## V2TeO7 [#18]
DFT (r2SCAN) results
net spin moment: 0.00 Bohr magnetons per atom

## Nd3Cu2GeTaTe4S3O28 [#1]
r2SCAN+U results
remark: 4f moments left out
net spin moment: 0.00 Bohr magnetons per atom

## CaLu2ZrTe6 [#12]
r2SCAN+rVV10 results
net spin moment: 0.00 Bohr magnetons per atom

## Al4GeO8 [#12]
DFT (r2SCAN) results
net spin moment: 0.00 Bohr magnetons per atom

## Cs2AgSbTe4 [#70]
DFT (r2SCAN) results
net spin moment: 0.00 Bohr magnetons per atom

## Li9WN5 [#82]
DFT (r2SCAN) results
net spin moment: 0.00 Bohr magnetons per atom

## KTeO3F [#14]
r2SCAN+rVV10 results
net spin moment: 0.00 Bohr magnetons per atom

## Zn4Ge5P6Te [#216]
DFT (r2SCAN) results
net spin moment: 0.00 Bohr magnetons per atom

## Sc3C2Cl [#164]
r2SCAN+rVV10 results
net spin moment: 0.00 Bohr magnetons per atom

## KSr3Ir2Ta2O12 [P42/n]
DFT (r2SCAN) results
net spin moment: 0.05 Bohr magnetons per atom

## Rh2(SO4)3 [#148]
r2SCAN+rVV10 results
net spin moment: 0.00 Bohr magnetons per atom

## Ni3As4O8 [#114]
r2SCAN+U results
net spin moment: 0.00 Bohr magnetons per atom

## Pb2HfO6 [#14]
r2SCAN+rVV10 results
net spin moment: 0.00 Bohr magnetons per atom

## Cs2TlBiSe3 [#198]
r2SCAN+rVV10 results
net spin moment: 0.00 Bohr magnetons per atom

## V3WNi2N [#227]
DFT (r2SCAN) results
net spin moment: 0.00 Bohr magnetons per atom

## ordered CdTe0.75Se0.25 [#25]
r2SCAN+rVV10 results
net spin moment: 0.00 Bohr magnetons per atom

## Mn7Ni8Al5 [#139]
DFT (r2SCAN) results
net spin moment: 0.84 Bohr magnetons per atom

## Cr7Se12 [C2/m]
DFT (r2SCAN) results
remark: the magnetic order is undecided
net spin moment: 0.75 Bohr magnetons per atom

## Sm2Ge2O7 [Fd-3m]
r2SCAN+rVV10 results
remark: 4f moments left out
net spin moment: 0.00 Bohr magnetons per atom

## MgGa2SnP4 [#82]
DFT (r2SCAN) results
net spin moment: 0.00 Bohr magnetons per atom

## Sc3HfN4 [R-3m]
DFT (r2SCAN) results
net spin moment: 0.00 Bohr magnetons per atom

## TaW2Pt [P4/nmm]
DFT (r2SCAN) results
net spin moment: 0.00 Bohr magnetons per atom

## MnFe2VSb(PO4)6 [#146]
r2SCAN+U results
net spin moment: 0.14 Bohr magnetons per atom

## Ba5O4 [#87]
DFT (r2SCAN) results
net spin moment: 0.00 Bohr magnetons per atom

## Co2ZnSi [#123]
DFT (r2SCAN) results
net spin moment: 0.00 Bohr magnetons per atom

## YAlHf2O7 [#63]
DFT (r2SCAN) results
net spin moment: 0.00 Bohr magnetons per atom

## ordered PdTe1.5S0.5 [#164]
r2SCAN+rVV10 results
net spin moment: 0.00 Bohr magnetons per atom

## SrNbON [P63mc]
DFT (r2SCAN) results
net spin moment: 0.00 Bohr magnetons per atom

## LaZnAsO [#63]
DFT (r2SCAN) results
net spin moment: 0.00 Bohr magnetons per atom

## Hf2CBi2 [R-3m]
vdW-DF-cx results
net spin moment: 0.00 Bohr magnetons per atom

## Au8GeAs15 [#1]
DFT (r2SCAN) results
net spin moment: 0.00 Bohr magnetons per atom

## Tl4WO5 [I4]
DFT (r2SCAN) results
net spin moment: 0.00 Bohr magnetons per atom